DFT results

formula & case & method & widest F–Ti–P angle [degrees] \\
\hline
gaseous TiF4(PMe3)⁻ & doublet, anion of: tetrafluoro(trimethylphosphine)titanium & ωB97X-D3(BJ) & 179 \\